First-principles data

r²SCAN run on 2H-tungsten disulphide, Nb dopant on a W site next to a N dopant on a S site, 2H polytype, at the measured lattice, charge 0, Cs symmetry finished: ⟨d(N–W)⟩ over 2 W neighbors of the defect N = 1.987 Å, total magnetic moment (spin contribution) = 0 μB